Computed values

When CuH10C10P2O2I in C2 is calculated with r²SCAN+rVV10 and r²SCAN, the electron–LO-phonon coupling constant α_e is 1.71, the conduction-band polaron binding energy is 56 meV, the effective mass of the electron polaron is 5.0 m_e, the hole–LO-phonon Fröhlich coupling α_h is 1.26, the stabilisation energy of the hole polaron is 42 meV and the average energy of the polar longitudinal-optic modes is 33 meV.
We ran r²SCAN+rVV10 and r²SCAN on tetragonal tungsten(VI) oxytetrachloride in I4, #79 and found that its electron–LO-phonon coupling constant α_e is 2.11, its conduction-band polaron binding energy is 106 meV, its effective mass of the electron polaron is 3.8 m_e, its hole–LO-phonon Fröhlich coupling α_h is 4.02 and its average energy of the polar longitudinal-optic modes is 47 meV.